First-principles data

one Mg-for-Si substitution 4.1 Å deep in NbSi2(10-12) with Si termination
functional: rev-vdW-DF2
vertical offset of Mg above the highest atoms of the clean substrate: -4.07 angstrom
shift of Mg from its lattice site: 0.08 angstrom
nearest Mg–Si separation: 2.61 angstrom
nearest Mg–Nb separation: 2.76 angstrom
Bader charge of the magnesium atom: 1.45 e
maximum atomic displacement d_max in the host: 0.24 angstrom

Ni-terminated δ-Ni2Si(100) with Mg substituted for one Ni atom 4.4 Å below the surface, axes chosen so that b < a < c
functional: rev-vdW-DF2
vertical offset of Mg above the highest atoms of the clean substrate: -4.27 angstrom
shift of Mg from its lattice site: 0.20 angstrom
nearest Mg–Ni separation: 2.51 angstrom
nearest Mg–Si separation: 2.57 angstrom
Bader charge of the magnesium atom: 1.52 e
maximum atomic displacement d_max in the host: 0.28 angstrom

Mg_Al defect 2.7 Å beneath the Al-terminated (110) surface of γ-TiAl, orientation given in four-atom-cell notation
functional: rev-vdW-DF2
vertical offset of Mg above the highest atoms of the clean substrate: -2.71 angstrom
shift of Mg from its lattice site: 0.02 angstrom
nearest Mg–Al separation: 2.78 angstrom
nearest Mg–Ti separation: 2.89 angstrom
Bader charge of the magnesium atom: 1.36 e
maximum atomic displacement d_max in the host: 0.08 angstrom

magnesium replacing one host atom in the outermost plane of the ruthenium (10-10) surface
functional: rev-vdW-DF2
vertical offset of Mg above the highest atoms of the clean substrate: 0.50 angstrom
shift of Mg from its lattice site: 0.50 angstrom
nearest Mg–Ru separation: 2.79 angstrom
Bader charge of the magnesium atom: 1.38 e
maximum atomic displacement d_max in the host: 0.07 angstrom